DFT results

Within HSE06, LaAu2Ag2 in I4/mmm (remark: doubtful: it includes the strain energy of another functional's geometry) is found to have a ΔE$_{f}$ of -0.45 eV/atom.
Zr3Se in I-4 was studied in HSE06 (remark: doubtful: it includes the strain energy of another functional's geometry), where its ΔE$_{f}$ equals -0.80 eV/atom.
Within LDA, Mg$_{3}$Au$_{2}$InGe$_{3}$ in Cm, No. 8 (remark: doubtful: it includes the strain energy of another functional's geometry) is found to have a ΔE$_{f}$ of -0.22 eV/atom.
NaLi$_{3}$H$_{12}$Si$_{8}$O$_{24}$ in P1, No. 1 was studied in MACE-MPA-0 (machine-learned potential), where its ΔE$_{f}$ equals -2.22 eV/atom.
Within rSCAN, Zr$_{3}$MoV$_{2}$Si$_{3}$ in Amm2, No. 38 (remark: doubtful: it includes the strain energy of another functional's geometry) is found to have a ΔE$_{f}$ of -0.74 eV/atom.
SrPt$_{2}$GaGe in P4/nmm, No. 129 was studied in r²SCAN, where its ΔE$_{f}$ equals -0.90 eV/atom.
Rh3Ga in Pm-3m was studied in AM05 (remark: doubtful: it includes the strain energy of another functional's geometry), where its ΔE$_{f}$ equals -0.26 eV/atom.
Within r²SCAN, Ba$_{3}$SrCa$_{2}$Tc$_{2}$O$_{12}$ in P-4, No. 81 is found to have a ΔE$_{f}$ of -2.69 eV/atom.
Within vdW-DF-C09, Y$_{6}$TaO$_{12}$ in R-3, No. 148 (remark: doubtful: it includes the strain energy of another functional's geometry) is found to have a ΔE$_{f}$ of -3.79 eV/atom.
Ag3Cu2 in R-3m was studied in vdW-DF3-opt1 (remark: doubtful: it includes the strain energy of another functional's geometry), where its ΔE$_{f}$ equals 0.09 eV/atom.
Within MACE-MPA-0 (machine-learned potential), Fe$_{3}$Co$_{2}$PtNi$_{6}$ in P3m1, No. 156 is found to have a ΔE$_{f}$ of 0.02 eV/atom.
Within r²SCAN, Ti$_{4}$InGeN$_{2}$ in P-6m2, No. 187 is found to have a ΔE$_{f}$ of -1.26 eV/atom.
Within vdW-DF3-opt1, Ca$_{2}$AlGeP in P2$_{1}$/m, No. 11 is found to have a ΔE$_{f}$ of -0.84 eV/atom.
Ti$_{2}$PtSe$_{6}$ in P-31m, No. 162 was studied in vdW-DF2, where its ΔE$_{f}$ equals -0.82 eV/atom.
Fe4TeSe3S4 in Cm was studied in r²SCAN, where its ΔE$_{f}$ equals -0.29 eV/atom.
Ca$_{3}$MoO$_{6}$ in R-3, No. 148 was studied in HSE06, where its ΔE$_{f}$ equals -2.78 eV/atom.
β-Mn2V2O7 in C2/m was studied in r²SCAN, where its ΔE$_{f}$ equals -2.43 eV/atom.
MgSnSb$_{2}$ in I-42d, No. 122 was studied in LDA (remark: doubtful: it includes the strain energy of another functional's geometry), where its ΔE$_{f}$ equals -0.10 eV/atom.
Within PBEsol, Zr$_{4}$MoGa$_{3}$ in I4/mcm, No. 140 is found to have a ΔE$_{f}$ of -0.52 eV/atom.
Within r2SCAN+SOC, Ta$_{2}$Mo$_{5}$C$_{3}$N$_{4}$ in P-6m2, No. 187 is found to have a ΔE$_{f}$ of -0.41 eV/atom.
Within r2SCAN+SOC, Ti$_{4}$IrAu in P4/mmm, No. 123 (remark: doubtful: it includes the strain energy of another functional's geometry) is found to have a ΔE$_{f}$ of -0.59 eV/atom.
Y$_{2}$GeAs in Cmcm, No. 63 was studied in PET-OMAD-S (machine-learned potential), where its ΔE$_{f}$ equals -1.26 eV/atom.
Within PBEsol, Ta$_{4}$WC$_{5}$ in I4/mmm, No. 139 is found to have a ΔE$_{f}$ of -0.51 eV/atom.
Mn4Pt2CuAg in C222 was studied in r²SCAN (remark: not the ground state), where its ΔE$_{f}$ equals -0.30 eV/atom.
Within MACE-MPA-0 (machine-learned potential), Rh3Cu in R-3m is found to have a ΔE$_{f}$ of 0.03 eV/atom.
Within r2SCAN+D3(BJ), 6H-barium titanate is found to have a ΔE$_{f}$ of -3.45 eV/atom. As measured, BaTiO3 (tetragonal, P4mm) has a formation enthalpy of -1641 kJ/mol, or -3.402 eV/atom.
MgZnSiO$_{4}$ in Cm, No. 8 was studied in PBEsol, where its ΔE$_{f}$ equals -2.33 eV/atom.
BaSrZr$_{2}$O$_{6}$ in I-42m, No. 121 was studied in MACE-MPA-0 (machine-learned potential), where its ΔE$_{f}$ equals -3.38 eV/atom.
CoIr$_{3}$Sb$_{4}$P$_{4}$ in P1, No. 1 was studied in PET-OMat-S+D3(BJ) (machine-learned potential), where its ΔE$_{f}$ equals -0.55 eV/atom.
monoclinic InGa2TeSSe in Cm, #8 was studied in optB88-vdW (remark: doubtful: it includes the strain energy of another functional's geometry), where its ΔE$_{f}$ equals -0.52 eV/atom.
In4AlAs2Sb3 in Imm2 was studied in PBEsol, where its ΔE$_{f}$ equals -0.12 eV/atom.
wurtzite-derived Mg$_{2}$SbN$_{3}$ was studied in vdW-DF3-opt2 (remark: doubtful: it includes the strain energy of another functional's geometry), where its ΔE$_{f}$ equals -0.50 eV/atom.